Simulation summary

crystal & space group & system & functional & remark & result \\
\hline
gas-phase dissociative ionization e⁻ + 1-C4H8 → CH2CHCH2CH2 + H⁺ + 2 e⁻ & - & parent molecule: 1-butene & CCSD(T)//ωB97X-D3(BJ) & - & thermochemical threshold energy at 0 K 17.89 eV \\
amorphous In-Zn-O with In:Zn = 1:2 & - & O vacancy holding one H (charge 0; as H on metal; the missing O was bonded to 1 In and 3 Zn; nearest metals Zn at 2.0 Å, Zn at 2.2 Å, Zn at 2.3 Å, In at 2.4 Å and Zn at 2.7 Å) & r²SCAN & not checked against measurements; a learned potential made the glass; it may ionize in a larger cell; this form is never the stable one in HSE06 & standard deviation of the whole ESR pattern from In, Ga and H hyperfine splittings 6.8 mT; standard deviation of the whole ESR pattern from In, Ga and H hyperfine splittings (without the nucleus that adds most) 5.9 mT; participation ratio of the spin (as a share of a cell of about 160 atoms) 0.053 \\
a-InGaZnO (In:Ga:Zn = 3:1:1) & - & O atom (bonded to 3 In and 1 Ga at 1.86 to 2.60 Å), pristine, quenched model 3 & r²SCAN with semicore states & such values missed their lab check; a learned potential made the glass & quadrupole coupling C_Q of ¹⁷O -3.71 MHz \\
reaction of surface-bound Mo(NH$_{2}$)F$_{5}$ with one hydrogen adatom that leaves Mo(NH$_{2}$)F$_{4}$ and HF adsorbed on the Mo/N-terminated (001) face of beta-phase Mo$_{2}$N & - & - & harmonic transition-state theory on r²SCAN+rVV10//rev-vdW-DF2 & the same calculation in rev-vdW-DF2 missed its lab check on barriers; may include the slab's own magnetism & log10 of the forward rate constant in s⁻¹ (200 °C, per site at unit coverages) -2.3; log10 of the forward rate constant in s⁻¹ (300 °C, per site at unit coverages) 0.2; log10 of the forward rate constant in s⁻¹ (400 °C, per site at unit coverages) 1.9; log10 of the backward rate constant in s⁻¹ (300 °C, per site at unit coverages) -5.8 \\
wurtzite GaN with O replacing N at the 180° domain wall on (10$\bar{1}$0) & - & zigzag inversion domain boundary (IDB*), charge state q = +1, one defect per 99 Å² of wall & r²SCAN on r²SCAN+rVV10 geometries & not checked against measurements; uncorrected for its images' field, which can attract the wall & binding energy to the wall (positive if they attract) 0.195 eV; size of its energy difference between the two domains 0.000 eV \\
one Ti atom on free-standing monolayer 1H-MoS2 with two S vacancies, one in each face and as close as they can be, at 4% biaxial tension & - & at the transition state for passing through & r²SCAN+rVV10 & - & deformation energy of the sheet 2.14 eV \\
bare W(110) & - & reaction Ta(NtBu)(NMe2)3 → C10H26N4Ta* + H* (by C-H scission; Ta(NtBu)(NMe2)3 = (tert-butylimido)tris(dimethylamido)tantalum) at a full inhibitor layer of (dimethylamino)trimethylsilane (bound by SiMe3(NMe2) → SiC5H14N* + ½ H2; 2.0 per nm²), 1.48 nm² cell, gas at 10 Pa & transition-state theory on r²SCAN+rVV10 & not checked against measurements; assumes that the H is carried off; the inhibitors move aside, over an unknown barrier; with estimated vibrations & log10 of the net rate per site in s⁻¹, ignoring competing reactions (150 °C) -12.6; log10 of the net rate per site in s⁻¹, ignoring competing reactions (250 °C) -11.5; log10 of the net rate per site in s⁻¹, ignoring competing reactions (350 °C) -10.7 \\
Ru(acac)3* → Ru(acac)2* + acac* on H-precovered Ru(0001) (7.5 H/nm²) & - & 1.59 nm² cell, acac: acetylacetonate & RPBE//rev-vdW-DF2 & any barrier to entering the layer is left out; DFT didn't follow the whole path & energy of the transition state relative to the gas-phase reactant 1.77 eV \\
3-layer-thick WSe$_{2}$ film with an AbA–CaC–AcA stacking pattern & - & sites labeled bottom to top, uppercase for anions and lowercase for cations & optB86b-vdW & not checked against measurements & spacing between the facing atomic planes of layers 1 and 2 (from the bottom) 3.198 Å; spacing between the facing atomic planes of layers 2 and 3 (from the bottom) 3.186 Å \\
gas-phase reaction AlH2(NHtBu) → AlH2 + NHtBu & - & - & CCSD(T)//PBE0-D3(BJ) & not checked against measurements & bond dissociation enthalpy at 298 K 429.8 kJ/mol \\
MoAl$_{5}$ & P6$_{3}$22 & at the r2SCAN equilibrium geometry & LAK + Boltzmann transport with a constant mean free path & not checked against measurements & transverse orbital magnetoresistance Δρ/ρ (averaged over three axes, with field times mean free path at 100 T nm) 0.67 %; transverse orbital magnetoresistance Δρ/ρ (averaged over three axes, with field times mean free path at 1000 T nm) 21 %; longitudinal orbital magnetoresistance Δρ/ρ (averaged over three axes, with field times mean free path at 100 T nm) 0.17 %; longitudinal orbital magnetoresistance Δρ/ρ (averaged over three axes, with field times mean free path at 1000 T nm) 6.4 % \\
reaction BBB(a) → B2(a) + B(a) on IrSi(011), Si termination, b < a < c axis convention & - & - & rev-vdW-DF2 & the saddle has no imaginary mode on a rigid slab & B-B distance in the transition state (breaking bond) 2.42 Å; net Bader charge on the adsorbate in the transition state -0.65 e; zero-point correction to the forward barrier -0.03 eV \\
wurtzite GaN containing 8.33 at.% gadolinium relative to total cations & - & (0001) film, ε$_{xx}$ = ε$_{yy}$ = -2%, single SQS cell (Ga$_{44}$Gd$_{4}$N$_{48}$) & r²SCAN & not checked against measurements & longitudinal sound speed along c at open circuit 7.54 km/s \\
interstitial O near the interface of amorphous Al2O3 on amorphous InGa3Zn2O8 & - & 6.4 Å into the amorphous InGa3Zn2O8 from interface 2, bonded to 1 O at charge +2, bonded to 1 Ga + 2 In + 1 Zn at charge -2 & TASK & one site in one model; the glass itself may hold the carrier; the defect moves or rebonds away from this site; the same calculation in HSE06 missed its lab check & transition level above valence band of amorphous InGa3Zn2O8 (+1/0) 0.28 eV; transition level above valence band of amorphous InGa3Zn2O8 (0/-2) 0.54 eV \\
amorphous In-Ga-O with In:Ga = 1:5 & - & Ga atom (neighbours O at 1.77, 1.84 and 1.93 Å; nearest metal Ga at 2.82 Å; 1.97 Å from the defect) with the most spin in its sphere at an O vacancy (charge +1; the missing O was bonded to 1 In and 2 Ga; nearest metals Ga at 1.5 Å, Ga at 2.0 Å, In at 2.5 Å, Ga at 3.3 Å and Ga at 3.6 Å) & LAK on r²SCAN geometries & not checked against measurements; a learned potential made the glass; the isotropic part lacks core polarization; this form is never the stable one in HSE06 & isotropic ⁶⁹Ga hyperfine coupling 1233 MHz; principal ⁶⁹Ga hyperfine value (smallest in size) 1167 MHz; principal ⁶⁹Ga hyperfine value (middle in size) 1168 MHz; principal ⁶⁹Ga hyperfine value (largest in size) 1364 MHz \\
RhAl(110) slab with one Pt atom substituted at the Rh site 2.3 Å below its Al/Rh-terminated surface & - & - & rev-vdW-DF2 & this method missed its lab check on pure metals & substitution energy (Pt taken from solid Pt, Rh returned to solid Rh) 0.07 eV; segregation energy (from the like site 4.3 Å deep, negative if this site is favored) -0.21 eV \\
TiIrSi & Pnma & r2SCAN structure, axes b < a < c & LAK & - & product ρλ of resistivity and mean free path (constant mean free path, along a) 23.5 ×10⁻¹⁶ Ω m²; product ρλ of resistivity and mean free path (constant mean free path, along b) 16.9 ×10⁻¹⁶ Ω m²; product ρλ of resistivity and mean free path (constant mean free path, along c) 15.2 ×10⁻¹⁶ Ω m²; product ρλ of resistivity and mean free path (constant mean free path, from the conductivity's mean over directions) 17.9 ×10⁻¹⁶ Ω m² \\
the gas-phase reaction Hf(CH3O)3Cp + Si(NH2)4 → Hf(CH3O)3(NH2) + Si(NH2)3(cyclo[CHCHCHCHCH]) & - & second reactant: a molecular model of an amino group; surface modeled: silicon nitride & PBE0-D3(BJ)//ωB97X-D3(BJ) & not checked against measurements; another of the model's groups binds in the highest saddle, which may lie too low & transition-state enthalpy at 298 K (relative to the separated reactants, singlet path, step 2 of 2) 85.9 kJ/mol \\
nickel monosilicide & Pnma & free-standing (100) slab, 3.07 nm thick,, atomic layers: 48, termination: Si on Ni (both faces), unrelaxed first interlayer spacing: 0.87 Å, temperature: 300 K, current direction: [010] & RPBE on rescaled r²SCAN geometries & not checked against measurements & ballistic conductance per width 19.4 G₀/nm; ballistic conductance per cross-sectional area 0.483 ×10¹⁵ S/m²; ratio to the bulk's ballistic conductance per area 0.858; ratio to the bulk's conductivity (at the same constant relaxation time) 0.602 \\
monoclinic hafnium dioxide & - & lithium substituting for hafnium, charge -2, spin 1/2, about C1 symmetry, nucleus: Hf with 7 O at 2.04 to 2.22 Å, 2.21 Å from the atom with the most spin & PBEsol on HSE06 geometries & this charge is never the stable one & net spin on the atom (in its Voronoi cell) -0.011 electrons \\
rhombohedral barium titanium oxide & - & argon interstitial & r²SCAN with HSE06 band edges & the carriers may be the host's own; a lower state may be missing; the guest may have taken a host atom's site; such peaks were too low in GaN & emission peak if radiative (electron capture at charge +3) 2.21 eV \\
gaseous SiMe & - & name: methylsilicon & B2GP-PLYP-D3(BJ)//ωB97X-D3(BJ) & - & adiabatic electron affinity 0.75 eV \\
single Na adatom on suspended graphene with one C vacancy, biaxially stretched by 2% & - & at the relaxed adatom position & r²SCAN+rVV10 & this method missed its lab check & distance from the sheet's mid-plane 1.92 Å \\
CaCu5-type YCu$_{5}$ & - & - & PBEsol + Boltzmann transport & the same calculation in r2SCAN missed its lab check & phonon-limited resistivity at 295 K (along a) 13.5 μΩ cm; phonon-limited resistivity at 295 K (along c) 5.99 μΩ cm; phonon-limited resistivity at 295 K (averaged over directions) 9.51 μΩ cm \\